HSE06 with spin–orbit coupling gives holes in Bi4Se5S in C2/m a Seebeck coefficient at 900 K (doping 1e+18 per cm³) of -105 μV/K, a Seebeck coefficient at 900 K (doping 1e+19 per cm³) of -98 μV/K, a Seebeck coefficient at 900 K (doping 1e+20 per cm³) of -9 μV/K and a Seebeck coefficient at 900 K (doping 1e+21 per cm³) of 138 μV/K. HSE06 with spin–orbit coupling predicts that holes in SbSeS5 in P1 has a Seebeck coefficient at 900 K (doping 1e+18 per cm³) of 761 μV/K, a Seebeck coefficient at 900 K (doping 1e+19 per cm³) of 562 μV/K, a Seebeck coefficient at 900 K (doping 1e+20 per cm³) of 364 μV/K and a Seebeck coefficient at 900 K (doping 1e+21 per cm³) of 165 μV/K. HSE06 with spin–orbit coupling gives holes in 3R-WS2 in R3m a Seebeck coefficient at 900 K (doping 1e+18 per cm³) of 580 μV/K, a Seebeck coefficient at 900 K (doping 1e+19 per cm³) of 383 μV/K, a Seebeck coefficient at 900 K (doping 1e+20 per cm³) of 198 μV/K and a Seebeck coefficient at 900 K (doping 1e+21 per cm³) of 86 μV/K. r2SCAN with spin–orbit coupling gives positive charge carriers (holes) in orthorhombic CaO$_{6}$SrZr$_{2}$ in No. 65 a Seebeck coefficient at 900 K (doping 1e+18 per cm³) of 857 μV/K, a Seebeck coefficient at 900 K (doping 1e+19 per cm³) of 658 μV/K, a Seebeck coefficient at 900 K (doping 1e+20 per cm³) of 461 μV/K and a Seebeck coefficient at 900 K (doping 1e+21 per cm³) of 271 μV/K. r2SCAN with spin–orbit coupling gives mobile electrons in monoclinic AgAsO$_{5}$Ti in No. 15 a Seebeck coefficient at 900 K (doping 1e+18 per cm³) of -761 μV/K, a Seebeck coefficient at 900 K (doping 1e+19 per cm³) of -563 μV/K, a Seebeck coefficient at 900 K (doping 1e+20 per cm³) of -367 μV/K and a Seebeck coefficient at 900 K (doping 1e+21 per cm³) of -185 μV/K. HSE gives mobile electrons in tetragonal Ba$_{2}$NbO$_{6}$Tb in No. 87 a Seebeck coefficient at 900 K (doping 1e+18 per cm³) of -764 μV/K, a Seebeck coefficient at 900 K (doping 1e+19 per cm³) of -566 μV/K, a Seebeck coefficient at 900 K (doping 1e+20 per cm³) of -368 μV/K and a Seebeck coefficient at 900 K (doping 1e+21 per cm³) of -174 μV/K. r2SCAN with spin–orbit coupling predicts that holes in V2Mo2O11 in R-3m (remark: The undoped crystal's own electrons and holes change the coefficient by 10 μV/K or more up to 10¹⁸ per cm³ at 600 K and up to 10¹⁹ at 900 K, and the second set's often at heavier doping and lower temperature too. Those values, of which some even have their sign reversed, hang on the gap, and on giving electrons and holes the same relaxation time. r2SCAN usually makes a gap too narrow. HSE06 gives these bands a gap of 1.74 eV) has a Seebeck coefficient at 900 K (doping 1e+18 per cm³) of -261 μV/K, a Seebeck coefficient at 900 K (doping 1e+19 per cm³) of 446 μV/K, a Seebeck coefficient at 900 K (doping 1e+20 per cm³) of 462 μV/K and a Seebeck coefficient at 900 K (doping 1e+21 per cm³) of 267 μV/K. HSE06 with spin–orbit coupling gives positive charge carriers (holes) in monoclinic S$_{2}$Se$_{2}$Sn$_{3}$ in No. 12 a Seebeck coefficient at 900 K (doping 1e+18 per cm³) of 426 μV/K, a Seebeck coefficient at 900 K (doping 1e+19 per cm³) of 456 μV/K, a Seebeck coefficient at 900 K (doping 1e+20 per cm³) of 263 μV/K and a Seebeck coefficient at 900 K (doping 1e+21 per cm³) of 97 μV/K. r2SCAN with spin–orbit coupling predicts that mobile electrons in tetragonal Bi$_{2}$Hf$_{3}$Pt$_{4}$Sb$_{2}$ in No. 121 (remark: The undoped crystal's own electrons and holes change the coefficient by 10 μV/K or more up to 10¹⁸ per cm³ at 600 K and up to 10¹⁹ at 900 K, and the second set's often at heavier doping and lower temperature too. Those values hang on the gap, and on giving electrons and holes the same relaxation time. HSE06 gives these bands a gap of 0.71 eV) has a Seebeck coefficient at 900 K (doping 1e+18 per cm³) of -144 μV/K, a Seebeck coefficient at 900 K (doping 1e+19 per cm³) of -291 μV/K, a Seebeck coefficient at 900 K (doping 1e+20 per cm³) of -164 μV/K and a Seebeck coefficient at 900 K (doping 1e+21 per cm³) of -94 μV/K. r2SCAN with spin–orbit coupling predicts that positive charge carriers (holes) in monoclinic F$_{7}$GeSc in No. 11 (remark: The holes are so heavy that they may hop rather than move in bands, which the calculation assumes) has a Seebeck coefficient at 900 K (doping 1e+18 per cm³) of 840 μV/K, a Seebeck coefficient at 900 K (doping 1e+19 per cm³) of 641 μV/K, a Seebeck coefficient at 900 K (doping 1e+20 per cm³) of 443 μV/K and a Seebeck coefficient at 900 K (doping 1e+21 per cm³) of 248 μV/K. r2SCAN with spin–orbit coupling gives positive charge carriers (holes) in orthorhombic BaF$_{4}$Mg in No. 63 (remark: The holes are so heavy that they may hop rather than move in bands, which the calculation assumes) a Seebeck coefficient at 900 K (doping 1e+18 per cm³) of 941 μV/K, a Seebeck coefficient at 900 K (doping 1e+19 per cm³) of 743 μV/K, a Seebeck coefficient at 900 K (doping 1e+20 per cm³) of 544 μV/K and a Seebeck coefficient at 900 K (doping 1e+21 per cm³) of 347 μV/K. HSE06 with spin–orbit coupling gives positive charge carriers (holes) in cinnabar-type HgSe a Seebeck coefficient at 900 K (doping 1e+18 per cm³) of 734 μV/K, a Seebeck coefficient at 900 K (doping 1e+19 per cm³) of 538 μV/K, a Seebeck coefficient at 900 K (doping 1e+20 per cm³) of 340 μV/K and a Seebeck coefficient at 900 K (doping 1e+21 per cm³) of 152 μV/K. HSE06 with spin–orbit coupling predicts that mobile electrons in rhombohedral CaMgP$_{2}$Se$_{6}$ in No. 146 has a Seebeck coefficient at 900 K (doping 1e+18 per cm³) of -690 μV/K, a Seebeck coefficient at 900 K (doping 1e+19 per cm³) of -491 μV/K, a Seebeck coefficient at 900 K (doping 1e+20 per cm³) of -293 μV/K and a Seebeck coefficient at 900 K (doping 1e+21 per cm³) of -101 μV/K. HSE06 with spin–orbit coupling predicts that holes in Ba2InAsS5 in Cmc21 has a Seebeck coefficient at 900 K (doping 1e+18 per cm³) of 690 μV/K, a Seebeck coefficient at 900 K (doping 1e+19 per cm³) of 492 μV/K, a Seebeck coefficient at 900 K (doping 1e+20 per cm³) of 293 μV/K and a Seebeck coefficient at 900 K (doping 1e+21 per cm³) of 101 μV/K. r2SCAN with spin–orbit coupling gives electrons in BiInS in C2/m (remark: The undoped crystal's own electrons and holes change the coefficient by 10 μV/K or more up to 10¹⁸ per cm³ at 600 K and up to 10¹⁹ at 900 K, and the second set's often at heavier doping and lower temperature too. Those values hang on the gap, and on giving electrons and holes the same relaxation time. r2SCAN usually makes a gap too narrow. HSE06 gives these bands a gap of 0.41 eV) a Seebeck coefficient at 900 K (doping 1e+18 per cm³) of -34 μV/K, a Seebeck coefficient at 900 K (doping 1e+19 per cm³) of -151 μV/K and a Seebeck coefficient at 900 K (doping 1e+20 per cm³) of -135 μV/K. HSE06 with spin–orbit coupling gives positive charge carriers (holes) in orthorhombic B$_{4}$CaO$_{7}$ in No. 31 a Seebeck coefficient at 900 K (doping 1e+18 per cm³) of 828 μV/K, a Seebeck coefficient at 900 K (doping 1e+19 per cm³) of 629 μV/K, a Seebeck coefficient at 900 K (doping 1e+20 per cm³) of 431 μV/K and a Seebeck coefficient at 900 K (doping 1e+21 per cm³) of 234 μV/K. r2SCAN with spin–orbit coupling predicts that positive charge carriers (holes) in tetragonal B$_{4}$Li$_{2}$O$_{7}$ in No. 110 (remark: The holes are so heavy that they may hop rather than move in bands, which the calculation assumes) has a Seebeck coefficient at 900 K (doping 1e+18 per cm³) of 811 μV/K, a Seebeck coefficient at 900 K (doping 1e+19 per cm³) of 612 μV/K, a Seebeck coefficient at 900 K (doping 1e+20 per cm³) of 413 μV/K and a Seebeck coefficient at 900 K (doping 1e+21 per cm³) of 211 μV/K. r2SCAN with spin–orbit coupling predicts that positive charge carriers (holes) in triclinic Ba$_{4}$N$_{4}$V in No. 2 (remark: The undoped crystal's own electrons and holes change the coefficient by 10 μV/K or more up to 10¹⁹ per cm³ at 300 K, up to 10²⁰ at 600 K and up to 10²⁰ at 900 K, and the second set's often at heavier doping and lower temperature too. Those values, of which some even have their sign reversed, hang on the gap, and on giving electrons and holes the same relaxation time. r2SCAN usually makes a gap too narrow. HSE06 gives these bands a gap of 0.36 eV) has a Seebeck coefficient at 900 K (doping 1e+18 per cm³) of -8 μV/K, a Seebeck coefficient at 900 K (doping 1e+19 per cm³) of -2 μV/K, a Seebeck coefficient at 900 K (doping 1e+20 per cm³) of 50 μV/K and a Seebeck coefficient at 900 K (doping 1e+21 per cm³) of 70 μV/K. r2SCAN with spin–orbit coupling predicts that mobile electrons in monoclinic B$_{3}$InO$_{6}$ in No. 5 has a Seebeck coefficient at 900 K (doping 1e+18 per cm³) of -575 μV/K, a Seebeck coefficient at 900 K (doping 1e+19 per cm³) of -378 μV/K, a Seebeck coefficient at 900 K (doping 1e+20 per cm³) of -190 μV/K and a Seebeck coefficient at 900 K (doping 1e+21 per cm³) of -58 μV/K. r2SCAN with spin–orbit coupling predicts that positive charge carriers (holes) in tetragonal CsNaSe in No. 129 has a Seebeck coefficient at 900 K (doping 1e+18 per cm³) of 743 μV/K, a Seebeck coefficient at 900 K (doping 1e+19 per cm³) of 545 μV/K, a Seebeck coefficient at 900 K (doping 1e+20 per cm³) of 351 μV/K and a Seebeck coefficient at 900 K (doping 1e+21 per cm³) of 188 μV/K. r2SCAN with spin–orbit coupling predicts that positive charge carriers (holes) in monoclinic Ag$_{2}$Al$_{2}$STe$_{3}$ in No. 5 has a Seebeck coefficient at 900 K (doping 1e+18 per cm³) of 697 μV/K, a Seebeck coefficient at 900 K (doping 1e+19 per cm³) of 500 μV/K, a Seebeck coefficient at 900 K (doping 1e+20 per cm³) of 310 μV/K and a Seebeck coefficient at 900 K (doping 1e+21 per cm³) of 150 μV/K. r2SCAN with spin–orbit coupling predicts that holes in K2GeAs2 in Ibam (remark: The undoped crystal's own electrons and holes change the coefficient by 10 μV/K or more up to 10¹⁸ per cm³ at 900 K, and the second set's often at heavier doping and lower temperature too. Those values hang on the gap, and on giving electrons and holes the same relaxation time. r2SCAN usually makes a gap too narrow. HSE06 gives these bands a gap of 1.58 eV) has a Seebeck coefficient at 900 K (doping 1e+18 per cm³) of 536 μV/K, a Seebeck coefficient at 900 K (doping 1e+19 per cm³) of 524 μV/K, a Seebeck coefficient at 900 K (doping 1e+20 per cm³) of 330 μV/K and a Seebeck coefficient at 900 K (doping 1e+21 per cm³) of 144 μV/K. r2SCAN with spin–orbit coupling gives positive charge carriers (holes) in hexagonal Nb$_{4}$O$_{11}$Sr in No. 182 a Seebeck coefficient at 900 K (doping 1e+18 per cm³) of 819 μV/K, a Seebeck coefficient at 900 K (doping 1e+19 per cm³) of 621 μV/K, a Seebeck coefficient at 900 K (doping 1e+20 per cm³) of 423 μV/K and a Seebeck coefficient at 900 K (doping 1e+21 per cm³) of 226 μV/K. r2SCAN with spin–orbit coupling predicts that electrons in Cu2WO4 in P-1 (remark: The undoped crystal's own electrons and holes change the coefficient by 10 μV/K or more up to 10¹⁸ per cm³ at 900 K, and the second set's often at heavier doping and lower temperature too. Those values hang on the gap, and on giving electrons and holes the same relaxation time. r2SCAN usually makes a gap too narrow. HSE06 gives these bands a gap of 2.29 eV) has a Seebeck coefficient at 900 K (doping 1e+18 per cm³) of -637 μV/K, a Seebeck coefficient at 900 K (doping 1e+19 per cm³) of -595 μV/K, a Seebeck coefficient at 900 K (doping 1e+20 per cm³) of -400 μV/K and a Seebeck coefficient at 900 K (doping 1e+21 per cm³) of -200 μV/K.